H-decorated O vacancy near the interface of amorphous La₂O₃ on amorphous SiO₂ (within non-crystalline La₂O₃, 3.1 Å from interface no. 1) was studied in r²SCAN (remark: one site in one model; a lower structure may be missing; the passivant doesn't stay bonded at the defect; includes a wider rearrangement of the stack; not checked against measurements), where its E_bind (> 0 if bound) relative to interstitial H 5.5 Å into amorphous La₂O₃, EF at VBM (a-La₂O₃) equals 0.04 eV and its H binding energy relative to interstitial H 5.5 Å into a-La₂O₃, positive if bound, EF at midgap of a-La₂O₃ equals 0.04 eV.